Computed values

Crystal & Symmetry & System & Theory & Largest local spin magnetic moment μ$_{spin}$ [μB] & experiment \\
\hline
DyHO$_{2}$ & P2$_{1}$/m, No. 11 & - & TASK & 4.791 & ordered moment = 9.4 μB (monoclinic, for Dy, 4.2 K) \\
americium oxychloride & P4/nmm, No. 129 & uniaxial strain ε = +1.5% along [110] & HSE06 hybrid DFT & 5.433 & - \\
BiMn2F9 & P-3m1 & - & HSE06 hybrid DFT & 3.926 & - \\
FeO$_{2}$Cl & C2/m, No. 12 & - & r2SCAN meta-GGA & 3.991 & - \\